crystal; symmetry; functional; result
TaNb3P3N; Cm; r²SCAN; "average nearest-neighbor distance around P (CN = 6) 2.514 Å; average nearest-neighbor distance around N (CN = 6) 2.345 Å"
Y6AsPSe4; C2/m; r²SCAN; "average nearest-neighbor distance around P (CN = 6) 2.785 Å; average nearest-neighbor distance around As (CN = 6) 2.845 Å"